Task: estimate the HSE06 result for a neutral vacant N site (Va$_{N}$) in La$_2$MnAuN (P4/mmm, tetragonal) (30-atom host supercell).
Answer: net spin moment of the cell 24.06 μB and largest spin moment on one atom 4.004 μB